Simulation summary

revPBE predicts that Ruddlesden-Popper Mn2O7Sr3 has an E_f of -2.37 eV atom⁻¹.
LDA predicts that La3O6Sc (space group P3m1, trigonal) has an E_f of -3.73 eV atom⁻¹.
GGA-PBEsol gives ordered SrZr0.5Ti0.5O3 (space group P4mm, tetragonal) an E_f of -3.30 eV atom⁻¹.
r²SCAN gives ordered Sn0.5Ge0.5O2 (space group P-421m, tetragonal) (remark: doubtful: it includes the strain energy of another functional's geometry) an E_f of -1.83 eV atom⁻¹.